Simulation summary

| Formula | Symmetry | System | Theory | Elastic stiffness constant C44 [GPa] | VRH Poisson's ratio | Polycrystalline longitudinal sound velocity [km/s] | vt (polycrystal) [km/s] | Elastic Debye temperature θD [K] |
|---|---|---|---|---|---|---|---|---|
| InLi3 | Fm-3m, cubic | constrained to the Li3Hg lattice | revPBE | 34.28 | 0.276 | 4.459 | 2.481 | 320.2 |
| Ba3Zr2TiO9 | P4/mmm | - | MACE-MPA-0 (machine-learned potential) | 85.24 | 0.255 | 6.795 | 3.896 | 526.1 |
| ordered Hf0.5Ti0.5N | P-6m2, hexagonal | - | SevenNet-l3i5 (machine-learned potential) | 92.46 | 0.300 | 6.708 | 3.585 | 542.2 |
| Mg4PBr5 | P-62m, hexagonal | - | PET-OMAD-S (machine-learned potential) | 15.86 | 0.349 | 3.695 | 1.777 | 196.1 |